B2GP-PLYP-D3(BJ)//ωB97X-D3(BJ) gives dissociative electron ionisation of an isolated GeS molecule (products: Ge, S⁺, 2 e⁻) (remark: not checked against measurements; an atom's spin-orbit lowering may be too small) a thermochemical onset at 0 K of 15.87 eV.

r2SCAN ΔSCF on r2SCAN+rVV10 geometries predicts that a C atom (bonded to O and Ru, and to 3 Ru of the surface; one of 3 alike) of intact adsorbed tricarbonyl(1,3-cyclohexadiene)ruthenium on adsorbate-free Ru(0001) (areal coverage of 0.99 per square nanometer) (remark: not checked against measurements; at best metastable, as a reacted form is lower) has a core-level C 1s binding-energy shift (relative to C bonded to O and Ru in gaseous Ru(chd)(CO)3, after adding the adsorbate-free surface's work function) of -2.60 eV, an initial-state part of the C 1s shift (relative to C bonded to O and Ru in gaseous Ru(chd)(CO)3, after adding the adsorbate-free surface's work function) of 0.55 eV and a final-state (screening) part of the C 1s shift (relative to C bonded to O and Ru in gaseous Ru(chd)(CO)3, after adding the adsorbate-free surface's work function) of -3.15 eV.

r2SCAN+rVV10 gives a C atom (bonded to 3 H and Al) of intact adsorbed AlMeCl2 on β-Si3N4(0001) (6.0 NH2/nm², 6.0 NH/nm²) (areal coverage of 0.67 per square nanometer) a shortest C–H bond length of 1.09 Å, a largest bonded C–H distance of 1.10 Å, an internuclear distance of the carbon-aluminum bond of 1.95 Å and a height h above the top non-H atom of the adsorbate-free slab of 2.6 Å.

optB88-vdW//rev-vdW-DF2 gives CH3NH2 adsorbed on Ni/Si-terminated NiSi(010) (axes b < a < c) (remark: the same calculation in rev-vdW-DF2 missed its lab check) an adsorbate binding energy (negative = attractive) of -1.41 eV and a formation energy taking CH4(g), NH3(g) and H2(g) as reference states of -0.38 eV.

r2SCAN on rescaled PBEsol geometries predicts that a free-standing (11-20) nanofilm (thickness 0.49 nm) of Co (space group P6_3/mmc) (4-atomic-layer-thick film) has a density of states at the Fermi level of 0.920 states/(eV atom).

transition-state theory on optB88-vdW//r2SCAN+rVV10 predicts that MoO2Cl2 adsorbed on a full inhibitor layer of 2,2,6,6-tetramethyl-3,5-heptanedione (enol) (bound by Hthd + OH* → C11H19O2* + H2O; 1.4 per nm²), less one molecule per cell, on a-SiO2 slab with 4.1 surface OH per nm² (in-plane cell area 1.45 nm²) (remark: not checked against measurements; one patch of a glass that a learned potential made; the slab has a lower form; with estimated vibrations) has a kB T² d ln k_des/dT for molecular desorption at 400 °C of 0.96 eV, a log10 of the molecular desorption rate constant in s⁻¹ at 250 °C of 8.6, a log10 of the molecular desorption rate constant in s⁻¹ at 400 °C of 10.7 and a log10 of the molecular desorption rate constant in s⁻¹ at 550 °C of 12.0.

r2SCAN on HSE06 geometries predicts that a copper-for-titanium substitution in rutile (TiO2) (charge +2, spin 5/2, about C1 symmetry, nucleus: O with 2 Ti at 1.89 to 1.99 Å and 1 Cu at 1.96 Å, 1.96 Å from the atom with the most spin, mean of 2 alike) (remark: a lower, rearranged state exists) has a CQ(¹⁷O) of -4.45 MHz and a spin density integrated over the atom's Voronoi cell of 0.172 electrons.

r2SCAN+rVV10 gives a capacitor at V = 0 (film: wurtzite Ga0.67Sc0.33N (0001), both electrodes: NbN (111) with N termination) (film thickness: 8 cation planes, alloy order: zigzag minority-cation chains, electrodes: rock-salt NbN strained to the film, interfaces: abrupt, single domain, plane order: tail to head of P) (remark: not checked against measurements; the electrode is strained by up to 6.2%; an electrode reconstructed) a mean cation Bader charge q_Bader in cation plane 7 of 1.70 e and a mean cation Bader charge q_Bader in cation plane 8 of 1.72 e.

r2SCAN on r2SCAN+rVV10 geometries predicts that an unsupported (110) nanosheet of 7 cation layers taken from cubic rock-salt AlN (Fm-3m) (clean surface) (remark: not checked against measurements) has a surface energy per unit area (mean of both faces) of 3.56 J/m², an E_rel (ref. bulk WZ, P63mc) of 1061.1 meV per cation, an energy of the crystal that it was cut from relative to the bulk wurtzite (P63mc) phase of 331.0 meV per cation and a vacuum-level difference ΔE_vac between the two sides (absolute value) of 0.02 eV.

ωB97M-V/SMD//B3LYP-D4 predicts that the transition state in the aqueous cleavage of the Si-O bond of Si(CH3)-O at a corner of the cage Si4O6, whose other corners bear H (a cluster model of a low-k organosilicate) by water (3 further explicit waters, in pure water, direct path with no adduct; at this point: Si-O forms, Si-O breaks and 4 H transfers) has a Wiberg bond index (WBI) for the Si-O bond to the departing group of 0.40, a net atomic charge of the silicon centre from intrinsic atomic orbitals of 1.73 e, an IAO-derived partial atomic charge on the O being displaced of -1.03 e and a Si-O Wiberg bond order (forming bond) of 0.55.

scalar-relativistic r2SCAN predicts that an isolated P⁰–Lu⁰ atom pair (pair energy minus the sum of the isolated-atom energies, lowest state found) (remark: not checked against measurements) has a pair interaction energy at an interatomic distance of 1.2 Å of 47.78 eV, a pair interaction energy at an interatomic distance of 1.3 Å of 30.52 eV, a pair interaction energy at an interatomic distance of 1.4 Å of 19.49 eV, a pair interaction energy at an interatomic distance of 1.5 Å of 12.11 eV, a pair interaction energy at an interatomic distance of 1.6 Å of 6.963 eV and a pair interaction energy at an interatomic distance of 1.8 Å of 0.747 eV.

PBEsol on HSE06 geometries predicts that a vacancy on the gallium sublattice neighboring a fluorine-for-oxygen substitution in monoclinic Ga2O3 (charge 0, spin 1, on the Ga site with 4 O at a mean 1.84 Å and the O site with 3 Ga at a mean 1.91 Å, about C1 symmetry, nucleus: Ga with 6 O at 1.89 to 2.03 Å, part of the defect, 3.69 Å from the atom with the most spin) (remark: the isotropic part lacks core polarization) has a gallium-69 contact hyperfine constant of -34.7 MHz and an axial hyperfine coupling constant b of ⁶⁹Ga (with A∥ = a + 2b) of -0.34 MHz.

r²SCAN predicts that a single N-for-O substitution in an amorphous oxide with cation composition In:Ga:Zn = 1:2:1 (EF = EC, μ = ½E(N2) and ½E(O2), site with original d(O–Ga) = 1.84 Å, d(O–Zn) = 1.92 Å, d(O–In) = 2.10 Å) (remark: a learned potential made the glass; not checked against measurements, and a related check on crystals missed; one site in one model) has a formation energy in charge state +1 of 5.88 eV.

r²SCAN predicts that a nickel-for-iridium substitution in IrAl (space group Pm-3m) (remark: it's magnetic in only some functionals) has an Ω_rel (supercell size: 216 sites) of -3.0 Å3, a minimum interatomic distance between the defect atom and Al of 2.53 Å, a Bader charge on the Ni point-defect atom of -1.07 e and a m_loc(Ni defect), sign relative to the total moment of the cell of 0.32 μB.

scalar-relativistic MP2 gives an isolated S⁰–Bi⁰ atom pair (pair energy minus the sum of the isolated-atom energies, lowest state found) (remark: not checked against measurements; lacks spin-orbit coupling, which matters here) a pair interaction energy at an interatomic distance of 1.6 Å of 11.54 eV, a pair interaction energy at an interatomic distance of 1.8 Å of 2.193 eV and a pair interaction energy at an interatomic distance of 2 Å of -1.715 eV.

r2SCAN+rVV10 predicts that HfO2:(In,Nb) in the polar Pca2₁ phase, on 3.12% and 3.12% of cation sites respectively (fully relaxed (zero stress), one Hf30InNbO64 SQS realization, single ferroelectric domain, Voigt axes 1 ∥ long lattice vector and 3 ∥ P counted from fluorite) (remark: not checked against measurements) has a C11 of 399 GPa, a C22 of 413 GPa, a C33 of 402 GPa, a C23 of 134 GPa, a C13 of 116 GPa and a C12 of 154 GPa.

detailed balance with unit sticking on r2SCAN+rVV10//rev-vdW-DF2 predicts that SiH3CH2CHCH2* on Si-terminated NiSi2(111) (remark: the same calculation in rev-vdW-DF2 missed its lab check on binding energies) has a log10(k_des/s⁻¹) at 200 °C of 5.9, a log10(k_des/s⁻¹) at 300 °C of 8.0 and a log10(k_des/s⁻¹) at 400 °C of 9.5.

DD-r2SCAN predicts that a tellurium-for-oxygen substitution in monoclinic ZrO2 (space group P2_1/c) (3-coordinate O site, mean O–Zr bond length 2.09 Å, spin-only moments 1 μB (charge +1) and 0 μB (charge 0)) (remark: it has rearranged away from the named sites; one charge is never the lowest (negative U); the host also self-traps holes; from an extrapolated curve; such barriers missed their lab check, and real ones can be far lower) has a hole capture barrier Eb (classical, CCD, initial charge state q = 0) of 1.70 eV.

HSE06 (relaxed in HSE06) gives O_i in amorphous InGaZnO4 with a low mass density of 4.75 g/cm³ (site of a peroxide dumbbell at defect charge 0, one O lying 1.90 and 1.95 Å from two Ga atoms, its partner 2.07 Å from Zn and 2.33 Å from In) (remark: a learned potential made the glass; not checked against measurements, and a related check on crystals missed; one site in one model) a correlation energy U of -0.32 eV.

PBE0-D3(BJ) predicts that gaseous Pt(vtms)(CO)3 (vtms: vinyltrimethylsilane) has a dipole moment of 2.49 D, a highest occupied molecular orbital eigenvalue, ε_HOMO of -6.93 eV, a calculated ε_LUMO − ε_HOMO of 6.00 eV, a zero-point energy (ZPE) of 469.5 kJ mol⁻¹, a S°(298 K) of 590 J/(mol K) and a harmonic vibrational frequency of the most intense IR band of 2112 cm^-1.

HISS predicts that a beryllium-for-indium substitution in c-In2O3 (6-coordinate In site, mean In–O bond length 2.19 Å, spin-only moments 1 μB (charge 0) and 0 μB (charge -1)) (remark: the same atoms are lower as another defect; this method missed its lab check) has a (0/1-) acceptor level above the valence band of 1.66 eV and a (0/1-) acceptor level below the conduction band of 1.89 eV.

r2SCAN with HSE06 band edges gives a tantalum-for-aluminum substitution in ScAl7N8 (space group Cm) (ordered alloy, substitution at a 2a site surrounded by 4 nitrogen atoms on average 1.91 Å away, grown to best favour this substitution, with tantalum and aluminum chemical potentials of -0.43 and -0.35 eV referenced to the pure elements) (remark: the host itself is unstable; the chemical potentials are unsure; the defect may not keep this charge in a larger cell; an unsure finite-size correction; not checked against measurements) a formation energy in the -3 charge state with the Fermi level at the valence band maximum of 19.58 eV.

one-shot HSE06 on r2SCAN+rVV10 orbitals and geometries predicts that a free-standing (001) film of 6 cation layers cut from tetragonal (P42/nmc) HfO2 (indexed on a 3.6 × 3.6 × 5.2 Å cell, with 2 NH3 taken up on each face per 25 Å² cell) (remark: not checked against measurements; it may have no barrier to the lower form; sensitive to the arrangement of H; only metastable; the k-mesh can miss a band edge) has a VBM depth below the mean vacuum level of the two faces of 5.08 eV.

LDA on r2SCAN+rVV10 geometries gives a shorted capacitor of tetragonal (P4mm) PbTiO3 (001) between Pd(001) electrodes (16 cation planes thick, ending in TiO2 below and PbO above, fcc Pd strained to fit the film, abrupt single-domain model) (remark: not checked against measurements) a [E(P↑) − E(P↓)]/A of -0.34 J/m².

HSE gives Na on Y's site in cubic Y2O3 (space group Ia-3) (on the 8a site with 6 O neighbours at a mean 2.28 Å) (remark: a charge may not be stable; the host's gap may be too narrow) a (4+/2+) transition level above the valence band of 0.06 eV and a (4+/2+) transition level below the conduction band of 5.59 eV.

HSE gives an N atom (bonded to 3 Si at 1.68 to 1.87 Å; 0.0 Å from the defect's centre; 0.7 Å into the Si from the interface) at an N dangling bond (backed by two Si) (charge +1; 0.7 Å into the Si from the interface) in a stack of Si3N4 layer on the (001) surface of silicon (remark: one small model of the interface) a q_IAO(N) in the ground state of -1.02 e.

optB88-vdW//r2SCAN+rVV10 predicts that (dimethylamino)trimethylsilane adsorbed on 4H-SiC(0001), with one H on each top Si atom (0.98 nm² cell) (remark: not checked against measurements; on the hexagonally stacked one of this polytype's two terraces) has a molecular E_ads, negative for exothermic adsorption of -0.58 eV.

PBE0-D3(BJ)//ωB97X-D3(BJ) predicts that gaseous SiCl(NH2) (name: amidochlorosilicon) (remark: not checked against measurements) has an ionisation energy (vertical) of 9.37 eV, an adiabatic ionisation potential (AIP) of 8.83 eV, an electron affinity (adiabatic) of 0.29 eV and an anion VDE of 1.20 eV.

r2SCAN ΔSCF on HSE06 geometries predicts that an O atom (bonded to 2 Si at 1.61 to 1.67 Å with an angle of 118°; 1.7 Å from the defect's centre; 3.0 Å into the amorphous SiO2 from the interface at the Si face (0001) of 4H-SiC) at a Si dangling bond (backed by three O) (charge 0; spin moment 1 μB; 4.6 Å into the amorphous SiO2 from the interface at the Si face (0001) of 4H-SiC) in a stack of SiO2 on the {0001} faces of 4H-SiC (remark: atoms' shifts narrowly missed their lab check; one small model of the interface; the mean of any spin-split line) has a ΔBE (O 1s, same atom, with defect minus without) of -0.11 eV.

r²SCAN predicts that 3C-SiC (space group F-43m) doped with 1.8×10²¹ cm⁻³ B occupying 3.7% of the C sites (r2SCAN cell size and shape kept as before doping, periodically spaced neutral dopants, local point group -43m) (remark: not checked against measurements) has a mean radius R1 of the first coordination shell of B of 1.930 Å, a shift of B away from its nominal lattice site of 0.00 Å, a spin magnetic moment per dopant atom of 0.83 μB and a mean radius R1 of the replaced atom's first coordination shell in the dopant-free host of 1.887 Å.

ωB97M-V/SMD//B3LYP-D4 with no outer waters and a literature proton hydration energy predicts that the formation of neutral [Ru(C3H2O4)(OH)(H2O)3] and H⁺ from the [Ru(C3H2O4)(H2O)4]⁺ cation in water (ligand, in any protonation state: malonate) (remark: this method missed its lab check; the method's mean absolute error on like measurements is 4.1 log units) has a dissociation constant (pKa, 25 °C) of -1.7 and a standard molar Gibbs energy of reaction at 25 °C of -9.9 kJ mol⁻¹.

r2SCAN+rVV10 predicts that the reaction [C5H4N]* + Ru(PhEt)(Et-chd) → [C5H4N]Ru(PhEt)* + Et-chd (Ru(PhEt)(Et-chd) = (1-ethyl-1,4-cyclohexadiene)(ethylbenzene)ruthenium) at a full inhibitor layer of pyridine (bound by pyridine → C5H4N* + ½ H2; 4.5 per nm²) on pristine (100) surface of TiN (in-plane cell area 1.78 nm²) (remark: not checked against measurements; from a constrained structure, not a true saddle; its electronic state is in doubt) has an activation barrier from the adsorbed state of 6.19 eV.